At the r²SCAN level, BaFeAgP [P4/nmm] shows an electric field gradient Vzz at Ag of 14.4 ×10²¹ V/m², an Ag quadrupolar asymmetry parameter ηQ of 0.01, an electric field gradient Vzz at P of 0.38 ×10²¹ V/m² and a P quadrupolar asymmetry parameter ηQ of 0.64.

According to r²SCAN, Ba3MgRuIrO9 [P-3m1] has an electric field gradient Vzz at Ru of -0.97 ×10²¹ V/m², a Ru quadrupolar asymmetry parameter ηQ of 0.32, a magnitude of e²qQ/h at the Ru site of 10.8 MHz and a position of the highest-frequency peak in the ruthenium NQR spectrum of 3.17 MHz.

According to r2SCAN+rVV10, NaGaHfBr6 [P-31c] has an electric field gradient Vzz at Br of 16.4 ×10²¹ V/m², a Br quadrupolar asymmetry parameter ηQ of 0.47, a magnitude of e²qQ/h at the Br site of 122 MHz and a position of the highest-frequency peak in the bromine NQR spectrum of 63.3 MHz.

According to r²SCAN, Ca2NiRuSi2 [P-4m2] has an electric field gradient Vzz at Si of -1.37 ×10²¹ V/m² and a Si quadrupolar asymmetry parameter ηQ of 0.63.